CaMn4O5 (P-1, #2), (-111) facet / r²SCAN+U / surface energy γ: 0.75 J/m^2
KBiO3 (R-3c), (02-21) surface / r²SCAN (remark: perhaps lowered by a distortion) / surface energy γ: 0.88 J/m^2
ThCu2P2 (P-3m1, #164), (0001) facet / r²SCAN / surface energy γ: 0.64 J/m^2
MgAs2I2 (R-3m, #166), (0001) facet / r²SCAN+rVV10 / surface energy γ: 0.12 J/m^2